First-principles data

## ordered Pt3Si0.5Ge1.5 (C2/m), uniaxial [100] strain of +1.6%
HSE06 results
average DOS within approximately ±0.2 eV of the Fermi level: 0.298 states/eV per atom
strain energy E_s: 1.704 meV/atom
axial stress under uniaxial loading (tensile positive): 2.186 GPa